Calculations on a molybdenum substitutional on cobalt (Mo<sub>Co</sub>) in C15 TiCo<sub>2</sub> (sublattice concentration 1/16) with r2SCAN+rVV10 yield a substitution energy E<sub>sub</sub> of 0.44 eV.
With r2SCAN+rVV10, we obtain for a gold substitutional on ruthenium (Au<sub>Ru</sub>) in SrRuIr<sub>2</sub>Ga<sub>4</sub> [R-3m] (sublattice concentration 1/4) an average DOS within approximately ±0.4 eV of the Fermi level of 0.346 states/eV per atom.
With HSE06, we obtain for a (010) slab of FrRbCu<sub>2</sub>Te<sub>2</sub> [Cm] (4.3-Å-thick slab) an IP of 4.52 eV.
Calculations on a neutral Fe-on-Pt antisite in Fe3PtNi4 [R-3m] (32-atom cell, from the pure elements) with HSE06 (remark: doubtful: it includes the strain energy of another functional's geometry) yield a defect formation energy of 1.25 eV.
Calculations on an indium substitutional on gold (In<sub>Au</sub>) (site 2 of 3) in Ca<sub>2</sub>Au<sub>4</sub>AgAl<sub>3</sub> [C222] (sublattice concentration 1/12) with r²SCAN yield a lattice constant a of 6.232 angstrom, a b of 6.127 angstrom, a c-axis length of 10.91 angstrom, an average distance from the impurity site to the 4 nearest atoms of 2.745 angstrom and a per-atom volume change ΔV/V<sub>0</sub> of 1.117 %.
Calculations on a (100) slab of MgZnO<sub>2</sub> [P4/nmm] (6.0-Å-thick slab) with LDA yield an IP of 5.14 eV.
With LDA, we obtain for NbVFe<sub>2</sub> [P4/mmm] a net magnetic moment μ of 0.00 Bohr magnetons per atom.
Calculations on ZrTeSe<sub>4</sub> [C2/m] with TM yield a theoretical E<sub>g</sub> (direct) of 0.715 eV.
With r²SCAN, we obtain for a (010) slab of Au<sub>3</sub>In<sub>2</sub>Bi [Cmcm] (11.5-Å-thick slab) (remark: doubtful: it includes the strain energy of another functional's geometry) a specific surface energy of 0.67 J/m2.
With GGA-PBEsol, we obtain for a neutral N interstitial in Ca5InSi2 [Fmmm] (32-atom cell, from the pure elements) a defect formation energy of -1.24 eV.
Calculations on TiRh<sub>2</sub>Sn [I4/mmm] with PET-MAD-S 1.6 (machine-learned potential) yield an enthalpy of formation of -0.77 eV/atom.
Calculations on In<sub>2</sub>GaP<sub>2</sub>Sb [Cm] with r²SCAN yield a m<sub>e</sub>* of 0.05 m₀.
Calculations on the (010) surface of Hf2Se3 [P21/m] (11.0 Å film) with r²SCAN yield an average distance from each atom to its closest neighbor of 2.596 angstrom, a slab thickness between the outermost nuclei of 10.24 angstrom and a min. internuclear distance of 2.496 angstrom.
In experiments on VN (NaCl type, Fm-3m), the band gap is 0 eV (a metal, no gap). Calculations on VN [I41md] with HSE06 yield a theoretical largest gap near E<sub>F</sub> of 0.394 eV and a theoretical energy separation between the highest filled and lowest empty states of 0.394 eV.
Calculations on a (110) slab of BaTa<sub>2</sub>O<sub>6</sub> [C2/m] (14.3-Å-thick slab) with HSE06 yield an average distance from each atom to its closest neighbor of 1.950 angstrom, a slab thickness between the outermost nuclei of 13.34 angstrom and a min. internuclear distance of 1.790 angstrom.
Calculations on the neutral carbon vacancy (Vac<sub>C</sub>) (site 5 of 5) in Nb<sub>3</sub>WVC<sub>5</sub> [R3m] (40-atom simulation cell, with respect to the elemental phases) with r²SCAN (remark: doubtful) yield a defect formation energy of -0.50 eV.
Calculations on a tantalum substitutional on tungsten (Ta<sub>W</sub>) (site 2 of 2) in W<sub>2</sub>Mo<sub>7</sub>Pt<sub>3</sub> [Pm] (sublattice concentration 1/4) with MGGAC yield an average DOS within approximately ±0.4 eV of the Fermi level of 0.825 states/eV per atom.
With GGA-PBEsol, we obtain for a cobalt substitutional on nickel (Co<sub>Ni</sub>) (next to 8 Ni and 4 V) in V<sub>4</sub>Ni<sub>5</sub> [I4/mmm] (sublattice concentration 1/15) an average DOS within approximately ±0.4 eV of the Fermi level of 1.214 states/eV per atom.
With MS1, we obtain for a (11-20) slab of SrNiCu<sub>2</sub> [R3m] (6.2-Å-thick slab) a theoretical VBM–CBM gap of 0.00 eV.
Calculations on an ultrathin sheet of YFeF<sub>6</sub> with HSE06 yield a lattice constant a of 6.545 angstrom, a b of 8.205 angstrom and a thickness between the outermost atoms of 2.532 angstrom.
With HSE06, we obtain for the neutral bromine vacancy (V<sub>Br</sub>) (site 2 of 2) in Na<sub>2</sub>AgSbBr<sub>6</sub> [R3] (30-atom simulation cell, with respect to the elemental phases) (remark: doubtful: it includes the strain energy of another functional's geometry) a defect formation energy of 2.20 eV.
Calculations on Y<sub>2</sub>Ag<sub>2</sub>S<sub>2</sub>TeSe [P1] with MACE-MPA-0+D3(BJ) (machine-learned potential) yield a speed of sound (shear waves, polycrystal) of 2.128 km/s and an elastic Debye temperature θ<sub>D</sub> of 247.4 K.
With GGA-PBEsol, we obtain for a lutetium substitutional on titanium (Lu<sub>Ti</sub>) in geikielite (MgTiO<sub>3</sub>) (sublattice concentration 1/8) a substitution energy E<sub>sub</sub> of 2.49 eV.
Calculations on ScMo<sub>2</sub>Al<sub>4</sub> [I4/mmm] with GGA-PBEsol yield a volume per atom of 16.3 Å^3/atom.
Calculations on a (001) slab of Ag<sub>2</sub>Cu [Fmmm] (16.4-Å-thick slab) with GGA-PBEsol yield a specific surface energy of 1.14 J/m2.
Calculations on a cadmium substitutional on aluminum (Cd<sub>Al</sub>) in YPt<sub>2</sub>Al<sub>3</sub> [P6/mmm] (sublattice concentration 1/18) with HISS yield an average DOS within approximately ±0.4 eV of the Fermi level of 0.297 states/eV per atom.
Calculations on the neutral selenium vacancy (V<sub>Se</sub>) (site 1 of 3) in Zn<sub>7</sub>Se<sub>6</sub>Te [Imm2] (calculated in a cell of 28 atoms) with HSE06 yield a theoretical largest gap near E<sub>F</sub> of 2.021 eV and a theoretical energy separation between the highest filled and lowest empty states of 2.021 eV.
With GGA-PBEsol, we obtain for a (010) slab of AgInSeTe [Cc] (8.8-Å-thick slab) a specific surface energy of 0.31 J/m2.
Calculations on Mg4Pt3 [R-3m] with r2SCAN+SOC yield an average DOS within approximately ±0.2 eV of the Fermi level of 0.306 states/eV per atom.
Calculations on the neutral chlorine vacancy (V<sub>Cl</sub>) in a sheet of AgBrCl (calculated in a cell of 36 atoms) with r²SCAN yield an average DOS within approximately ±0.4 eV of the Fermi level of 0.749 states/eV per atom.
With PET-OMat-S (machine-learned potential), we obtain for Zr4Pd2Bi5Sb [Fmm2] an enthalpy of formation of -0.35 eV/atom.
With r²SCAN, we obtain for Bi substituting for Mn in CsMnCl3 [Pm-3m] (1 in 8) a lattice constant a of 5.170 angstrom, an average distance from the impurity site to the 6 nearest atoms of 2.770 angstrom and a per-atom volume change ΔV/V<sub>0</sub> of 4.384 %.